DFT results

formula & space group & system & method & remark & result \\
\hline
Al3B2NAs4 & R3m & - & vdW-DF-cx & - & electronic density of states near the Fermi level (within about 0.2 eV) 0.064 states/eV per atom \\
N2OZr6 & P-31m, trigonal & - & DFT-LDA & - & mean atomic volume 15.6 Å^3/atom \\
NiSeTe & Pmn21, orthorhombic & fixed PdTeSe cell & r²SCAN & - & mean NN distance 2.626 Å; avg. NN distance at the Ni site (6 neighbors) 2.675 Å \\
H5IrSr2 & I4mm, tetragonal & +1.2% strain applied along the [001] axis & HSE & without LO-TO splitting & ω_max(Γ) 2001 cm^-1 \\
WPtCd & P4/nmm & - & HISS & without LO-TO splitting & ω_max(Γ) 233 cm^-1 \\
Mg3Se4Zn & P-43m, cubic & - & GGA-PBEsol & without LO-TO splitting & ω_max(Γ) 305 cm^-1 \\
SiZn2 & Fm-3m, cubic & under biaxial strain of +1% in the (001) plane & DFT-LDA & - & electronic density of states near the Fermi level (within about 0.2 eV) 0.218 states/eV per atom; ⟨vF⟩ 10.21 10⁵ m/s; strain energy 1.223 meV atom⁻¹; mean in-plane normal stress in the tension-positive convention 0.976 GPa \\
Na2TlInBr4 & P2/m & - & N12-SX & - & theoretical direct band gap 3.535 eV \\
AlGaRu2 & P4/mmm, tetragonal & - & WC & - & theoretical electronic band gap 0.00 eV \\
Pb4SSe2Te & P2/m, monoclinic & under biaxial strain of +1.6% in the (001) plane & vdW-DF-cx & doubtful: the gap is so narrow that the bands may be crossed or inverted & theoretical direct band gap 0.183 eV \\
Al4SeS5 & P1 & - & r²SCAN & - & ΔEf -1.22 eV atom⁻¹ \\
Pb5GeSn4 & I-4m2 & at 4 GPa & OFR2 & - & electronic density of states near the Fermi level (within about 0.2 eV) 0.160 states/eV per atom \\
Cu2FeSiSe4 & Fmm2 & - & OFR2 & - & magnetization M 0.00 μB/atom \\
CoPb2 & I4/mcm, tetragonal & - & r²SCAN & - & mean atomic volume 20.6 Å^3/atom \\
AuBrS2 & C2221, orthorhombic & - & HSE06+D3 & - & theoretical direct band gap 1.677 eV \\
AsBiSr2Zn & Cmc21, orthorhombic & - & PET-OMat-S+D3(BJ) (machine-learned potential) & without LO-TO splitting & ω_max(Γ) 220 cm^-1 \\